Simulation summary

Q: What does rMGGAC give for KBrF2 [P63/mmc]?
A: The hole mass (harmonic mean over directions) is 2.497 m_e.

Task: estimate the rVV10 result for sodium tin bromide (NaSnBr3) [Cmc21] (ε_biax = +1% in the (010) plane).
Answer: volume 32 Å³ per atom